Calculations on Li_i in orthorhombic Ta3N5 (with the pure elements as reservoirs) with r²SCAN with HSE06 band edges (remark: a lower state may be missing; not checked against measurements) yield a formation energy with the Fermi level at midgap of -2.05 eV and a thermodynamically stable charge state at EF = E_VBM + Eg/2 of 1 e.
With hybrid DFT (HSE06), we obtain for Bi_C in diamond (C) (with the pure elements as reservoirs) (remark: not converged with the cell's size; not checked against measurements) a formation energy with the Fermi level at midgap of 18.48 eV, a thermodynamically stable charge state at EF = E_VBM + Eg/2 of 1 e, a defect formation energy ΔHD,q (q = +1, EF = EV) of 15.84 eV, a defect formation energy ΔHD,q (q = 0, EF = EV) of 20.41 eV and a defect formation energy ΔHD,q (q = -1, EF = EV) of 25.70 eV.